Computed values

## Cd2Si2AsP3 (C2)
r²SCAN results
magnetization M: 0.00 μ_B/atom

## gamma′-Fe₃PdN
r²SCAN results
magnetization M: 1.76 μ_B/atom

## orthorhombic Th₂Si₃ (Imm2)
r²SCAN results
magnetization M: 0.00 μ_B/atom

## monoclinic MnSiB (P2₁/m)
r²SCAN results
remark: the magnetic order is undecided
magnetization M: 0.00 μ_B/atom

## cubic Mg₃MnS₄ (P4̄3m)
HSE results
magnetization M: 0.00 μ_B/atom

## tetragonal MgGeN₂ (I4̄2d)
r²SCAN results
magnetization M: 0.00 μ_B/atom

## monoclinic HfVO₄ (C2/m)
r²SCAN+U results
remark: the magnetic order is undecided
magnetization M: 0.17 μ_B/atom

## Mn3N (P6322)
r²SCAN results
magnetization M: 0.00 μ_B/atom

## tetragonal ZrNi₂Al₅ (I4/mmm)
r²SCAN results
magnetization M: 0.00 μ_B/atom

## eta-W₃Co₃N
r²SCAN results
magnetization M: 0.77 μ_B/atom

## HfMnAl (Amm2)
r²SCAN results
magnetization M: 0.33 μ_B/atom

## orthorhombic ErSi (Cmcm)
r²SCAN results
remark: 4f moments left out
magnetization M: 0.00 μ_B/atom